DFT results

| crystal | symmetry | method | remark | conduction-band effective mass [m_0] |
|---|---|---|---|---|
| CdHg4Zn3S8 | R3m | HSE06 | - | 0.12 |
| InSeF | P63mc | rMGGAC | - | 0.13 |
| SrCaWMoO8 | I-4 | PBEsol | doubtful | 2.84 |
| Ag2CdSiS2Se2 | Fmm2 | LDA | doubtful: the gap is so narrow that the bands may be inverted | 0.10 |
| In3Al2P4As | R3m | optB88-vdW | - | 0.10 |
| Si2GeS6 | Fdd2 | PBEsol | - | 0.88 |
| As2S2Te | R3m | optB86b-vdW | - | 0.20 |
| Sr2ZnNAs | P21/m | r²SCAN | - | 0.69 |
| CsScSSe | R3m | MS-B86bl | - | 0.70 |
| Cd2Hg2ZnTe5 | R3m | HSEsol | - | 0.05 |
| CsRbHgTe | F-43m | WC | - | 0.31 |
| CsTaOBrF3 | P1 | r²SCAN+D3(BJ) | doubtful | 1.68 |
| MgZn5Se6 | P3m1 | r²SCAN | - | 0.14 |
| InAl3P3Sb | P3m1 | MS2 | doubtful | 0.35 |
| SrCu2SiS3Se | P1 | TASK | - | 0.46 |
| Ba5CaSi2O2 | Imm2 | HLE16 | - | 0.69 |
| Sr2C3 | Pnnm | GLLB-SC | doubtful | 0.63 |
| GaAlB2As3P | Pm | PBEsol | doubtful | 0.35 |
| ScAuSe2 | R3m | HLE17 | - | 0.64 |
| Mg2CdC3N6 | C2/m | MGGAC | - | 0.89 |
| Pb2CdS2Se | Cm | r²SCAN | - | 0.26 |
| RbK3Cu4O4 | Imm2 | r²SCAN | - | 1.07 |
| SrGaScS4 | P4/nbm | PBEsol | - | 0.30 |
| Mg3Hg2ZnS6 | P3m1 | optB88-vdW | - | 0.14 |